Rh3PtGa2 (space group P-3m1, no. 164) by PBEsol+DMFT => max. long-lived d moment (PM state) 0.089 μ_B, max. instantaneous d moment 1.229 μ_B, QP mass enhancement 1.141
ZrVNi2Ge4 (space group P4mm, no. 99), keeping the ZrTiNi2Ge4 lattice by PBEsol+DMFT => max. long-lived d moment (PM state) 0.644 μ_B, max. instantaneous d moment 2.035 μ_B, QP mass enhancement 1.412
HfTiLi2 (space group P4mm) by PBEsol+DMFT => max. long-lived d moment (PM state) 0.126 μ_B, max. instantaneous d moment 1.668 μ_B, QP mass enhancement 1.076
Ca2CuO3 (space group Immm, no. 71), [100] axis strained by -3%, remaining dimensions unchanged by PBEsol+DMFT => max. long-lived d moment (PM state) 0.750 μ_B, max. instantaneous d moment 0.905 μ_B
TiVN (space group P4/mmm, no. 123) by PBEsol+DMFT => max. long-lived d moment (PM state) 0.454 μ_B, max. instantaneous d moment 1.965 μ_B, QP mass enhancement 1.446
L12 Pt3Fe (space group Pm-3m) by PBEsol+DMFT => max. long-lived d moment (PM state) 2.920 μ_B, max. instantaneous d moment 3.058 μ_B
NbWSnP (space group Imm2, no. 44) by PBEsol+DMFT => max. long-lived d moment (PM state) 0.063 μ_B, max. instantaneous d moment 1.739 μ_B, QP mass enhancement 1.056
LaNiO3 (space group Imma, no. 74), +2.25% shear deformation between [010] and [001] by PBEsol+DMFT => max. long-lived d moment (PM state) 0.562 μ_B, max. instantaneous d moment 1.346 μ_B, QP mass enhancement 2.622
MnAl2 (space group P4/mmm) by PBEsol+DMFT => max. long-lived d moment (PM state) 1.303 μ_B, max. instantaneous d moment 2.276 μ_B, QP mass enhancement 2.860
Hf2V2C3N (space group Pmmm, no. 47), keeping the Hf2Ta2C3N lattice by PBEsol+DMFT => max. long-lived d moment (PM state) 0.288 μ_B, max. instantaneous d moment 1.815 μ_B, QP mass enhancement 1.312
HfTi3N4 (space group Pmm2, no. 25) by PBEsol+DMFT => max. long-lived d moment (PM state) 0.111 μ_B, max. instantaneous d moment 1.460 μ_B, QP mass enhancement 1.147
Mo2Si (space group P-62m, no. 189) by PBEsol+DMFT => max. long-lived d moment (PM state) 0.103 μ_B, max. instantaneous d moment 1.759 μ_B, QP mass enhancement 1.121
La2Cr4Si3GeC2 (space group I4mm, no. 107) by PBEsol+DMFT => max. long-lived d moment (PM state) 0.951 μ_B, max. instantaneous d moment 2.135 μ_B, QP mass enhancement 1.984
Sc3NiZn2 (space group P4/mmm, no. 123) by PBEsol+DMFT => max. long-lived d moment (PM state) 0.045 μ_B, max. instantaneous d moment 1.020 μ_B, QP mass enhancement 1.045
ZrTiP2O (space group C2/m, no. 12) by PBEsol+DMFT => max. long-lived d moment (PM state) 0.014 μ_B, max. instantaneous d moment 1.475 μ_B, QP mass enhancement 1.064
IrPtRu2Ni4Si4 (space group I4mm, no. 107) by PBEsol+DMFT => max. long-lived d moment (PM state) 0.329 μ_B, max. instantaneous d moment 1.486 μ_B, QP mass enhancement 1.326